{"formula": "gaseous MeSO3H", "case": "name: methanesulfonic acid", "xc": "binary-encounter-Bethe (BEB) theory on G0W0 levels//ωB97X-D3(BJ)", "remark": "not checked against measurements", "electron energy at the peak of the ionization cross section [eV]": 91}
{"formula": "amorphous indium gallium zinc oxide with an atomic ratio of In:Ga:Zn = 2:1:1", "case": "O atom (bonded to 4 In; 3.51 Å from the defect) at an O vacancy (charge +2; the missing O was bonded to 1 In and 2 Ga; nearest metals Ga at 1.7 Å, Ga at 2.2 Å, In at 2.3 Å, Zn at 3.1 Å and In at 3.3 Å)", "xc": "LAK on r2SCAN geometries", "remark": "such values missed their lab check; a learned potential made the glass; includes a lasting rearrangement of the glass", "quadrupole coupling C_Q of ¹⁷O [MHz]": 2.27}
{"formula": "amorphous Ga-Zn oxide (Ga:Zn = 1:2)", "case": "Ga atom (with a share of the trapped electrons; neighbours O at 1.83, 1.85 and 1.88 Å; nearest metal Zn at 2.70 Å; 1.62 Å from the defect) at an O vacancy (charge 0; the missing O was bonded to 1 Ga and 2 Zn; nearest metals Zn at 1.6 Å, Zn at 1.6 Å, Ga at 1.6 Å, Zn at 3.3 Å and Zn at 3.4 Å)", "xc": "r²SCAN", "remark": "not checked against measurements; a learned potential made the glass; with the core hole its sign may differ", "initial-state Ga 1s binding-energy shift (relative to its element's mean in the defect-free film) [eV]": -0.11, "initial-state Ga 1s binding-energy shift (relative to the same atom without the defect) [eV]": 0.66}
{"formula": "GaAs", "sg": "F-43m", "case": "Ni on Ga's site at the Ga core of the Frank partial of vacancy type, Burgers vector 1/3⟨111⟩, line along ⟨110⟩, fault plane (111), lowest core structure found, one defect per 16.0 Å of line", "xc": "r²SCAN", "distance from Ni to its nearest atom (in the bulk, charge -1) [Å]": 2.35, "Löwdin charge of Ni (in the bulk, charge -1) [e]": 0.81, "Hirshfeld moment of Ni (in the bulk, charge -1) [μB]": 1.25}
{"formula": "HCOOH(ads) → HCOO(ads) + H(ads) on Mo(110) at an O precoverage of 6.2 nm⁻²", "case": "slab cell with a surface area of 1.12 nm²", "xc": "optB88-vdW//rev-vdW-DF2", "remark": "the same calculation in rev-vdW-DF2 missed its lab check on clean surfaces' barriers; the barrier may be too high, as the path starts above the reactants' lowest state", "activation barrier from the adsorbed reactant [eV]": 0.58}
{"formula": "diamond-cubic Ge", "sg": "Fd-3m", "case": "Si on Ge's site next to Si on Ge's site, at the measured lattice, charge 0, D3d symmetry, local vibrational mode: the 3rd highest of 3, shared by the defect's Si and Si, 2-fold degenerate", "xc": "r²SCAN", "share of the mode's kinetic energy (on the other of the defect's two Si)": 0.38, "share of the mode's kinetic energy (on one of the defect's two Si)": 0.38, "share of the mode's kinetic energy (on a Ge 2.42 Å from the defect's Si, the highest in share of 4 such)": 0.04, "share of the mode's kinetic energy (on a Ge 2.41 Å from the defect's Si, the higher in share of 2 such)": 0.04, "share of the mode's kinetic energy (on a Ge 2.41 Å from the defect's Si, the lower in share of 2 such)": 0.04, "share of the mode's kinetic energy (on a Ge 2.42 Å from the defect's Si, the 2nd highest in share of 4 such)": 0.04}
{"formula": "alpha-alumina", "sg": "R-3c, #167", "case": "Zr–Zr defect pair (Zr_Al–Zr_Al), lowest-energy configuration for each charge state", "xc": "r²SCAN", "remark": "the supercell may bias an open shell's anisotropy; not checked against measurements", "slope of the formation energy with tensile biaxial strain in the (001) plane (charge -1, Fermi level at the valence band top) [meV/%]": -712, "slope of the formation energy with tensile strain under uniaxial stress along [100] (charge -1, Fermi level at the valence band top, minimum over orientations) [meV/%]": -296, "slope of the formation energy with tensile strain under uniaxial stress along [100] (charge -1, Fermi level at the valence band top, maximum over orientations) [meV/%]": -226}
{"formula": "initially bare W(110), after adsorbing 1.2 I per nm²", "case": "reaction HI(g) → I(surface) + 1/2 H2(g), 0.85 nm² cell", "xc": "rev-vdW-DF2//r2SCAN+rVV10", "remark": "r2SCAN+rVV10 missed its lab check", "mean reaction energy (from zero up to this coverage) [eV]": -2.48}
{"formula": "SiH3 adsorbed on Si-terminated tetragonal MoSi2(112) precovered with 3.6 (Cp) per nm²", "case": "slab cell with a surface area of 1.65 nm²", "xc": "RPBE//rev-vdW-DF2", "remark": "the same calculation in rev-vdW-DF2 missed its lab check on clean surfaces; the layer rearranges into a higher form than its reference, and a lower one may exist; the search may have missed a lower arrangement of the layer", "formation energy (against SiH4(g) and H2(g)) [eV]": 0.48}
{"formula": "Cl-covered InP(110) at a coverage of 10.9 Cl atoms/nm², starting from the clean surface", "case": "removal of one surface atom as InCl(g), 1.47 nm² slab cell", "xc": "r2SCAN+rVV10", "remark": "not checked against measurements; a rebuilt layer, which a real surface needn't reach; an upper bound", "removal energy (at the easiest site found, with any ligands taken from the surface) [eV]": 2.10}
{"formula": "RuAl(110), terrace coverage 1.0 F/nm²", "case": "etch step *RuF + *F → RuF2(g) (the Ru is an adatom, and takes F from the terrace), 1.00 nm² slab cell", "xc": "rev-vdW-DF2//r2SCAN+rVV10", "remark": "not checked against measurements; its electronic state is in doubt; r2SCAN+rVV10's magnetism here may be an artefact; the open-shell product is less sure", "overall barrier (largest rise from any state to a later one, desorption included) [eV]": 4.80}
{"formula": "a 6-atom Pd cluster on Si(111), with one CH3 on each top Si atom", "case": "lowest form found, unreacted with the surface", "xc": "HSE06+D3(BJ)//r2SCAN+rVV10", "remark": "the same calculation in r2SCAN+rVV10 missed its lab check; may include a change of the surface itself; an atom lies within the surface; includes a change of depth between the clusters; rests on an intact structure that is metastable against reacting with the surface", "energy to split into adsorbed clusters of 4 and 2 atoms [eV]": -8.60}
{"formula": "Cl/NH-terminated β-Si3N4(0001) (6.0 Cl/nm², 6.0 NH/nm²)", "case": "etch step (*N)2(*NH)SiCl + HCl(g) + H2O(g) → (*N)2SiCl2···*NH2 + H2O(g) (HCl adding across the Si-N back bond (to *NH), with H2O as the proton's relay), A_cell = 1.50 nm²", "xc": "r2SCAN+rVV10", "change in the cell's outward dipole (after the step, with any gaseous product gone, from the surface before the step) [e Å]": -0.25}
{"formula": "one Sb atom on free-standing pristine monolayer 1T-ZrS2", "case": "at its deepest site", "xc": "r2SCAN+rVV10", "distance from the sheet's mid-plane [Å]": 3.85, "Bader charge of Sb [e]": 0.55, "shortest Sb-S distance [Å]": 2.42}
{"formula": "the reaction SiH3CH3* → CH3* + SiH3* on Co/Si-terminated CoSi(100) precovered with 3.4 CH2CHCH2 per nm²", "case": "1.17 nm² cell", "xc": "harmonic transition-state theory on r2SCAN+rVV10//rev-vdW-DF2", "remark": "the same calculation in rev-vdW-DF2 missed its lab check on clean surfaces' barriers; the layer rearranges into a higher form than its reference, and a lower one may exist; the slab's lower magnetic state isn't used", "log10 of the forward rate constant in s⁻¹ (200 °C)": 0.5, "log10 of the forward rate constant in s⁻¹ (300 °C)": 2.5, "log10 of the forward rate constant in s⁻¹ (400 °C)": 3.9, "log10 of the backward rate constant in s⁻¹ (300 °C, per site at unit coverages)": 4.9, "log10 of the reaction probability per collision from the gas (300 °C, if the layer doesn't block it)": -6.6}
{"formula": "GaN(10-10) with one OH on each top Ga and one H on each top N, after 2.0 OH per nm² are replaced by F", "case": "reaction OH(surface) + HF(g) → F(surface) + H2O(g), 0.99 nm² slab cell", "xc": "rev-vdW-DF2//r2SCAN+rVV10", "remark": "not checked against measurements", "mean reaction energy (from zero up to this coverage) [eV]": -0.23, "mean reaction energy (from 1.0 per nm² up to this coverage) [eV]": -0.24}